Simulation summary

a single Zn adatom on Au(100)
functional: r2SCAN+rVV10
remark: this method missed its lab check on barriers
lowest-barrier direction's hop activation energy: 0.673 eV

a single S adatom on Pt(100)
functional: RPBE
remark: the same calculation in r2SCAN+rVV10 missed its lab check on barriers
lowest-barrier direction's hop activation energy: 0.790 eV

one adsorbed Sb atom on an Al(100) substrate
functional: r2SCAN+rVV10
remark: this method missed its lab check on barriers
lowest-barrier direction's hop activation energy: 0.758 eV

a single Ti adatom on monolayer MoTe2
functional: DFT-PBEsol
remark: the same calculation in r2SCAN+rVV10 missed its lab check on barriers; a closer site of lower spin may have been missed
lowest-barrier direction's hop activation energy: 0.585 eV